First-principles data

| crystal | space group | functional | ΔE relative to P-3m1 [meV per atom] |
|---|---|---|---|
| ordered Si0.5Sn0.5 | P6_3mc | GFN1-xTB (tight binding) | 119.0 |
| ReRu | Pm-3m | SevenNet-l3i5 (machine-learned potential) | 244.5 |